Simulation summary

With HSE, we obtain for orthorhombic CsPbBr3 [Pnma] a calculated band gap of 3.73 eV.
With mBEEF, we obtain for IrAl8 [I4/mmm, #139] (at 10 GPa) a calculated band gap of 0.00 eV.